* W-Ga compound WGa₂ (Cmcm), (010) slab: DFT-r2SCAN surface energy 1.49 J/m2
* bismuth mercury oxide Bi₂HgO₄ (C2/m): QSGW with the vertex band gap by QSGW with the vertex 4.17 eV, least direct gap by QSGW with the vertex 4.28 eV